Simulation summary

DFT (r2SCAN) predicts that the (10-10) surface of Au3Cu2Zn3 (P-62m) (18.1 Å film) has a γ_surf of 1.1 J m⁻².

r2SCAN+rVV10 predicts that the (101) surface of YHfNi (P4/nmm) (14.6 Å film) (remark: doubtful: it includes the strain energy of another functional's geometry) has a γ_surf of 1.9 J m⁻².

DFT (r2SCAN) gives the (10-10) facet of LaIrSn (P-62m, no. 189) (film thickness 19.3 Å) a γ_surf of 1.1 J m⁻².

r2SCAN+rVV10 predicts that the (110) surface of MgPtPdGe (F-43m) (4.4 Å film) (remark: doubtful: it includes the strain energy of another functional's geometry) has a γ_surf of 1.0 J m⁻².

DFT (r2SCAN) gives the (11-20) facet of RuNi₂Cu (R3m, no. 160) (film thickness 6.4 Å) a γ_surf of 2.3 J m⁻².

DFT (LDA) predicts that the (100) facet of Sc₄Bi₂O (I4/mmm, no. 139) (film thickness 10.7 Å) (remark: doubtful: it includes the strain energy of another functional's geometry) has a γ_surf of 1.2 J m⁻².

hybrid DFT (HSE06) predicts that the (100) facet of MgPtIn₄ (I4/mcm, no. 140) (film thickness 6.9 Å) (remark: doubtful: it includes the strain energy of another functional's geometry) has a γ_surf of 0.7 J m⁻².

SevenNet-l3i5 (machine-learned potential) gives the (110) facet of Mn₈Si (I4/mmm, no. 139) (film thickness 15.6 Å) a γ_surf of 2.8 J m⁻².

hybrid DFT (HSE06) gives the (100) surface of CuZn8 (I4/mmm) (8.0 Å film) (remark: doubtful: it includes the strain energy of another functional's geometry) a γ_surf of 0.8 J m⁻².

DFT (PBEsol) gives the (11-20) facet of TiSe (P-6m2, no. 187) (film thickness 8.4 Å) a γ_surf of 1.5 J m⁻².

DFT (LDA) predicts that the (010) facet of WTi₃O₈ (Immm, no. 71) (film thickness 9.8 Å) (remark: doubtful: it includes the strain energy of another functional's geometry) has a γ_surf of 1.3 J m⁻².

WC predicts that the (11-20) facet of Pt₂PdNi₃ (P3m1, no. 156) (film thickness 4.0 Å) (remark: doubtful: it includes the strain energy of another functional's geometry) has a γ_surf of 2.4 J m⁻².

hybrid DFT (HSE06) predicts that the (110) facet of HfZrMoZn (F-43m, no. 216) (film thickness 7.0 Å) (remark: doubtful: it includes the strain energy of another functional's geometry) has a γ_surf of 2.0 J m⁻².

r2SCAN+rVV10 gives the (100) surface of MnPt7Si2 (I4/mmm) (3.9 Å film) (remark: not the ground state; doubtful: it includes the strain energy of another functional's geometry) a γ_surf of 2.2 J m⁻².

PET-OMat-S (machine-learned potential) predicts that the (101) facet of Sc₄ZrAg (P4/mmm, no. 123) (film thickness 9.3 Å) has a γ_surf of 1.2 J m⁻².

AM05 gives the (11-20) facet of Sc₂AuGa₃ (P3m1, no. 156) (film thickness 8.6 Å) (remark: doubtful: it includes the strain energy of another functional's geometry) a γ_surf of 1.5 J m⁻².